Relaxed structures from a DFT study of the etch step (*O)2SiF2 + SF4(g) → (*O)SiF3 + *OSF3 (SF4 breaking the Si-O back bond; once the site has reacted with 1 HF) on amorphous SiO2 with 4.1 OH per nm²

They can include metastable forms, forms that only their symmetry keeps from distorting, and reference structures, such as a clean host or a free molecule. Many lattices were held, and may come from another functional. Learned potentials proposed many of the starting structures, and made any amorphous part.

A slab (6 F, 12 H, 59 O, 1 S and 29 Si atoms), relaxed in r2SCAN+rVV10 with the first 34 atoms held:
107
Lattice="12.0481 0 0 -0.1842 12.0409 0 0 0 27.5" pbc="T T F"
H 6.495 8.504 6
H 1.397 2.37 6.221
H 5.891 4.253 6.189
H 11.44 11.547 6.235
O 0.269 11.591 6.618
O 0.771 2.226 6.933
O 8.161 3.645 7.092
H 10.633 4.226 7.212
Si 6.606 3.958 7.436
Si 6.571 8.685 7.449
Si 0.771 0.764 7.654
O 7.192 10.182 7.743
H 2.94 4.14 7.884
Si 9.444 3.98 8.027
O 5.941 2.668 8.148
O 7.549 7.546 8.092
O 5.076 8.57 8.086
O 2.237 0.405 8.21
O 6.488 5.182 8.481
O 9.145 0.083 8.704
O 11.695 0.874 8.784
O 9.067 5.368 8.81
O 3.884 10.753 8.875
O 9.703 2.679 8.951
Si 7.654 6.183 8.968
Si 7.948 10.878 9
Si 3.326 0.06 9.347
Si 10.2 1.178 9.301
Si 4.285 9.267 9.312
O 8.806 9.659 9.647
O 2.968 8.441 9.835
O 6.863 11.426 10.101
O 5.329 9.28 10.562
O 2.308 11.819 10.685
Si 2.955 4.263 9.35
O 2.96 5.863 9.483
Si 5.351 2.516 9.649
O 4.479 1.15 9.658
O 4.33 3.71 10.001
O 1.731 3.562 10.187
O 7.348 6.478 10.525
Si 2.869 7.015 10.581
O 6.6 2.63 10.664
O 10.263 1.033 10.907
Si 9.262 9.53 11.198
O 1.458 6.791 11.35
O 10.804 9.919 11.397
O 4.184 7.016 11.547
Si 1.295 3.234 11.728
Si 7.14 11.559 11.704
O 11.732 3.052 11.783
O 9.008 8.052 11.766
O 9.048 3.14 11.9
Si 4.989 8.393 11.907
Si 10.376 2.2 12.036
Si 7.515 2.563 12.005
Si 7.69 7.128 11.954
O 8.352 10.548 12.079
Si 2.074 0.262 12.163
O 7.759 0.973 12.198
O 2.047 1.885 12.254
O 0.384 11.761 12.347
O 6.438 8.019 12.509
O 1.698 4.516 12.664
Si 11.63 10.409 12.69
O 5.928 11.178 12.716
Si 1.22 6.069 12.785
O 3.986 9.206 12.872
O 8.022 6.041 13.08
O 0.55 9.191 13.104
O 6.725 3.245 13.221
O 2.824 11.586 13.284
O 11.744 6.122 13.352
O 10.425 1.496 13.489
O 2.04 7.035 13.826
H 7.25 3.717 13.898
O 10.632 10.894 13.893
Si 3.428 10.242 13.979
H 8.011 10.178 14.187
Si 1.269 8.394 14.333
Si 6.059 11.208 14.35
Si 10.842 0.353 14.532
Si 8.265 6.189 14.681
O 7.295 10.264 14.835
O 6.411 0.681 14.894
F 4.327 2.277 14.93
Si 11.292 6.518 14.889
O 9.725 6.856 14.915
O 2.341 9.459 14.91
O 4.659 10.657 14.938
O 0.188 0.797 15.205
O 8.176 4.638 15.156
O 0.103 7.854 15.321
O 7.152 7.071 15.443
H 7.171 8.035 15.39
O 9.553 0.406 15.63
Si 5.522 1.69 15.757
O 11.525 5.293 15.917
H 0.463 0.26 15.957
H 7.931 4.402 16.054
H 0.36 4.957 16.084
F 6.402 2.881 16.28
F 10.828 10.944 16.708
F 4.905 0.985 17.015
S 9.23 11.681 16.972
F 8.007 0.471 17.298
F 10.149 0.593 17.99

A slab (6 F, 12 H, 59 O, 1 S and 29 Si atoms), relaxed in r2SCAN+rVV10 with the first 34 atoms held:
107
Lattice="12.0481 0 0 -0.1842 12.0409 0 0 0 27.5" pbc="T T F"
H 6.495 8.504 6
H 1.397 2.37 6.221
H 5.891 4.253 6.189
H 11.44 11.547 6.235
O 0.269 11.591 6.618
O 0.771 2.226 6.933
O 8.161 3.645 7.092
H 10.633 4.226 7.212
Si 6.606 3.958 7.436
Si 6.571 8.685 7.449
Si 0.771 0.764 7.654
O 7.192 10.182 7.743
H 2.94 4.14 7.884
Si 9.444 3.98 8.027
O 5.941 2.668 8.148
O 7.549 7.546 8.092
O 5.076 8.57 8.086
O 2.237 0.405 8.21
O 6.488 5.182 8.481
O 9.145 0.083 8.704
O 11.695 0.874 8.784
O 9.067 5.368 8.81
O 3.884 10.753 8.875
O 9.703 2.679 8.951
Si 7.654 6.183 8.968
Si 7.948 10.878 9
Si 3.326 0.06 9.347
Si 10.2 1.178 9.301
Si 4.285 9.267 9.312
O 8.806 9.659 9.647
O 2.968 8.441 9.835
O 6.863 11.426 10.101
O 5.329 9.28 10.562
O 2.308 11.819 10.685
Si 2.969 4.266 9.347
O 2.971 5.865 9.486
Si 5.353 2.512 9.647
O 4.476 1.152 9.657
O 4.343 3.714 10.001
O 1.748 3.555 10.173
O 7.349 6.471 10.528
Si 2.867 7.017 10.584
O 6.607 2.609 10.655
O 10.269 1.041 10.906
Si 9.25 9.526 11.203
O 1.452 6.789 11.343
O 10.786 9.931 11.415
O 4.177 7.022 11.557
O 11.733 3.088 11.737
Si 1.301 3.242 11.712
Si 7.137 11.563 11.705
O 9.009 8.043 11.764
O 9.049 3.155 11.881
Si 4.991 8.395 11.912
Si 10.388 2.23 12.011
Si 7.525 2.557 11.991
Si 7.692 7.119 11.959
O 8.326 10.53 12.084
Si 2.062 0.26 12.16
O 7.793 0.971 12.194
O 2.028 1.885 12.257
O 0.37 11.771 12.348
O 6.438 8.007 12.513
O 1.709 4.518 12.651
Si 11.604 10.432 12.709
O 5.914 11.225 12.72
Si 1.219 6.066 12.781
O 4.005 9.217 12.885
O 8.033 6.031 13.083
O 0.518 9.213 13.133
O 6.722 3.239 13.198
O 11.734 6.104 13.333
O 2.804 11.579 13.278
O 10.484 1.559 13.476
O 2.022 7.049 13.814
H 7.254 3.689 13.885
O 10.594 10.934 13.897
Si 3.42 10.248 13.984
Si 1.256 8.402 14.34
H 8.025 10.235 14.268
Si 6.041 11.25 14.356
Si 10.779 0.387 14.531
Si 8.285 6.123 14.686
F 4.166 2.088 14.789
O 6.395 0.72 14.924
Si 11.316 6.498 14.871
O 9.739 6.797 14.937
O 2.346 9.449 14.912
O 7.264 10.307 14.861
O 4.64 10.699 14.942
O 8.237 4.562 15.137
O 0.108 0.609 15.335
O 0.085 7.852 15.323
H 7.148 7.923 15.439
O 9.44 0.571 15.532
O 7.16 6.96 15.483
H 0.375 1.501 15.574
Si 5.413 1.737 15.675
O 11.746 5.237 15.799
H 7.858 4.3 15.982
F 6.135 3.079 16.053
H 11.841 5.384 16.743
F 10.027 10.744 16.684
S 8.91 12.022 16.927
F 4.875 1.12 17.013
F 8.139 1.364 17.225
F 10.175 0.631 17.877

A slab (6 F, 12 H, 59 O, 1 S and 29 Si atoms), relaxed in r2SCAN+rVV10 with the first 34 atoms held:
107
Lattice="12.0481 0 0 -0.1842 12.0409 0 0 0 27.5" pbc="T T F"
H 6.495 8.504 6
H 1.397 2.37 6.221
H 5.891 4.253 6.189
H 11.44 11.547 6.236
O 0.269 11.59 6.618
O 0.771 2.226 6.933
O 8.161 3.645 7.092
H 10.634 4.226 7.212
Si 6.606 3.958 7.436
Si 6.571 8.685 7.449
Si 0.771 0.764 7.654
O 7.192 10.182 7.744
H 2.94 4.14 7.884
Si 9.444 3.98 8.027
O 5.941 2.668 8.148
O 7.549 7.546 8.092
O 5.076 8.57 8.086
O 2.237 0.405 8.21
O 6.488 5.182 8.481
O 9.145 0.083 8.704
O 11.695 0.874 8.784
O 9.067 5.368 8.81
O 3.884 10.753 8.875
O 9.703 2.679 8.951
Si 7.654 6.183 8.968
Si 7.948 10.878 9
Si 3.326 0.06 9.346
Si 10.2 1.178 9.301
Si 4.285 9.267 9.312
O 8.806 9.659 9.647
O 2.968 8.441 9.835
O 6.863 11.426 10.101
O 5.329 9.28 10.562
O 2.308 11.819 10.685
Si 2.968 4.261 9.35
O 2.968 5.862 9.483
Si 5.355 2.511 9.645
O 4.478 1.15 9.657
O 4.343 3.711 10.004
O 1.747 3.557 10.184
O 7.355 6.472 10.529
O 6.63 2.61 10.622
Si 2.867 7.014 10.578
O 10.266 1.028 10.904
Si 9.252 9.531 11.203
O 1.453 6.789 11.342
O 10.796 9.911 11.412
O 4.175 7.018 11.553
Si 1.306 3.23 11.722
Si 7.151 11.581 11.706
O 11.742 3.058 11.759
O 9.004 8.052 11.772
O 9.069 3.151 11.872
Si 4.995 8.385 11.906
Si 10.39 2.207 12.02
Si 7.532 2.583 11.969
Si 7.694 7.117 11.962
O 8.349 10.559 12.076
Si 2.058 0.257 12.159
O 7.775 0.994 12.205
O 2.044 1.879 12.258
O 0.361 11.769 12.326
O 6.438 8.003 12.511
O 1.702 4.514 12.661
Si 11.621 10.418 12.698
O 5.94 11.236 12.745
Si 1.219 6.063 12.776
O 4.021 9.208 12.893
O 6.714 3.321 13.12
O 8.032 6.033 13.089
O 0.551 9.205 13.117
O 11.742 6.118 13.346
O 2.776 11.542 13.274
O 10.446 1.515 13.477
O 2.037 7.031 13.817
H 7.204 3.687 13.878
O 10.635 10.901 13.913
Si 3.418 10.237 13.979
F 4.511 1.663 14.321
Si 1.27 8.388 14.33
Si 6.058 11.192 14.368
Si 10.828 0.374 14.538
H 8.116 10.312 14.462
Si 8.277 6.136 14.691
Si 11.304 6.499 14.889
O 2.355 9.435 14.922
O 7.248 10.229 14.88
O 4.639 10.697 14.944
O 9.734 6.807 14.951
O 6.472 0.657 15.069
O 8.19 4.576 15.135
O 0.223 0.775 15.163
O 0.104 7.845 15.322
H 7.159 7.967 15.385
O 7.161 7.005 15.466
O 9.677 0.343 15.694
F 5.798 2.913 15.699
S 5.306 1.43 15.807
O 11.575 5.271 15.91
H 0.49 0.406 16.009
H 8.349 4.274 16.034
H 0.426 4.993 16.095
F 8.86 2.407 17.081
Si 9.453 0.952 17.151
F 6.195 1.343 17.246
F 10.835 1.06 17.902
F 8.526 0.029 17.997
